Formula; Symmetry; System; expt.; Functional; Remark; Result
cubic aluminum monophosphide; -; -; formation enthalpy = -166.5 kJ/mol (single crystal, 298 K); r²SCAN; -; formation energy -0.76 eV/atom
Ge18Si23P; Cm; -; -; SCAN; -; "computed widest gap near the Fermi level 0.257 eV; computed gap between filled and empty levels 0.000 eV"
TaNbS2Se2; Cm; -; -; PBEsol; -; computed band gap 0.00 eV
(010)-oriented BiSbSeTe2 surface; Cm; thickness t = 4.2 Å; -; WC; -; ionization potential 4.82 eV
NaTmO2; I41/amd; (001) surface, 10.3 Å film; -; SevenNet-0 (machine-learned potential); -; surface energy 0.76 J/m2
WMo3S8; Cm; -; -; r2SCAN+D3(BJ); -; "lattice constant a 6.339 Å; lattice constant b 24.68 Å; lattice constant c 3.169 Å"
(110)-oriented IrRhZnGe surface; F-43m; thickness t = 6.5 Å; -; PW91; doubtful: it includes the strain energy of another functional's geometry; surface energy 1.13 J/m2
Ta2SiC; P4/mmm; -; -; MACE-MPA-0 (machine-learned potential); -; elastic Debye temperature 411.0 K